DFT results

According to DFT-PBEsol, a B-for-C substitution (B$_{\mathrm{C}}$) in hexagonal vanadium silver gallium carbide V$_4$AgGaC$_2$ (P$\bar{6}$m2) (1 out of 8) has a density of states N(E) averaged over approximately E$_F$ ± 0.4 eV of 0.566 states/eV per atom.

At the DFT-PBEsol level, a neutral In-on-Rh antisite in Zr2Rh2In (P4/mbm) (30-atom cell) shows a density of states N(E) averaged over approximately E$_F$ ± 0.4 eV of 0.609 states/eV per atom.

According to hybrid DFT (HSE06), orthorhombic intermetallic Ca$_2$MgCu$_4$Ga$_3$ (C222) has a density of states N(E) averaged over approximately E$_F$ ± 0.4 eV of 0.379 states/eV per atom.

According to hybrid DFT (HSE06), Zr6MnIn2 (P-62m) has a density of states N(E) averaged over approximately E$_F$ ± 0.4 eV of 0.816 states/eV per atom.

According to WC, neutral Sc on the Ag site (Sc$_{\mathrm{Ag}}$) in rhombohedral intermetallic Sc$_4$Pt$_2$PdAg (R$\bar{3}$m) (cell size N$_{atoms}$ = 32) has a density of states N(E) averaged over approximately E$_F$ ± 0.4 eV of 0.885 states/eV per atom.

According to DFT (r2SCAN), tetragonal calcium yttrium palladium germanide CaYPd$_5$Ge$_2$ (P4/mmm) has a density of states N(E) averaged over approximately E$_F$ ± 0.4 eV of 0.460 states/eV per atom.

According to vdW-DF2, neutral H at an interstitial site (H$_{\mathrm{i}}$) in rhombohedral yttrium ruthenium oxide Y$_6$RuO$_{12}$ (R$\bar{3}$) (cell size N$_{atoms}$ = 38) (remark: doubtful: the run may have ended in a false, metastable or unconverged electronic or spin state) has a density of states N(E) averaged over approximately E$_F$ ± 0.4 eV of 0.278 states/eV per atom, a DOS spin polarization near E$_F$ of 41.94 %, a total magnetic moment per cell of 3.095 μB and a maximum local spin moment of 1.792 μB.

According to r2SCAN+SOC, a neutral missing Sb atom (v$_{\mathrm{Sb}}$) in cubic F$_6$PdSb (Fm$\bar{3}$m) (cell size N$_{atoms}$ = 32) has a density of states N(E) averaged over approximately E$_F$ ± 0.4 eV of 0.692 states/eV per atom.

According to mBEEF, CrSb3SeS7 (R3m) has a density of states N(E) averaged over approximately E$_F$ ± 0.4 eV of 0.294 states/eV per atom, a DOS spin polarization near E$_F$ of -7.92 % and a maximum local spin moment of 2.807 μB.

According to DFT (LDA), neutral N at an interstitial site (N$_{\mathrm{i}}$) in cubic intermetallic TaFe$_4$In (F$\bar{4}$3m) (cell size N$_{atoms}$ = 24) has a density of states N(E) averaged over approximately E$_F$ ± 0.4 eV of 1.021 states/eV per atom, a DOS spin polarization near E$_F$ of -15.13 %, a total magnetic moment per cell of 20.13 μB and a maximum local spin moment of 1.580 μB.

At the hybrid DFT (HSE06) level, a neutral missing Rh atom (v$_{\mathrm{Rh}}$) (site 1 of 4) in monoclinic intermetallic Y$_3$Rh$_8$Ga (Cm) (cell size N$_{atoms}$ = 36) shows a density of states N(E) averaged over approximately E$_F$ ± 0.4 eV of 0.620 states/eV per atom.

At the DFT-PBEsol level, a neutral missing Sr atom (v$_{\mathrm{Sr}}$) in tetragonal intermetallic SrZn$_3$Ga (I4mm) (cell size N$_{atoms}$ = 25) shows a density of states N(E) averaged over approximately E$_F$ ± 0.4 eV of 0.443 states/eV per atom.

At the hybrid DFT (HSE06) level, a neutral missing Pd atom (v$_{\mathrm{Pd}}$) in trigonal intermetallic Pt$_3$Pd$_2$Zn$_4$ (P$\bar{3}$m1) (cell size N$_{atoms}$ = 36) shows a density of states N(E) averaged over approximately E$_F$ ± 0.4 eV of 0.234 states/eV per atom.

According to hybrid DFT (HSE06), neutral interstitial Y (Y$_{\mathrm{i}}$) in tetragonal lanthanum yttrium sulfide La$_6$YS$_8$ (I4/mmm) (cell size N$_{atoms}$ = 30) has a density of states N(E) averaged over approximately E$_F$ ± 0.4 eV of 0.404 states/eV per atom.

At the DFT-PBEsol level, a Mn-for-Ir substitution (Mn$_{\mathrm{Ir}}$) in L10 IrNb (1 out of 16) shows a density of states N(E) averaged over approximately E$_F$ ± 0.4 eV of 0.837 states/eV per atom, a DOS spin polarization near E$_F$ of -4.12 %, a total magnetic moment per cell of 2.339 μB and a maximum local spin moment of 2.635 μB.

According to HISS, Ga substituting for B (6-fold site) in Ta7Ru6B8 (P6/m) (1 in 16) has a density of states N(E) averaged over approximately E$_F$ ± 0.4 eV of 0.275 states/eV per atom.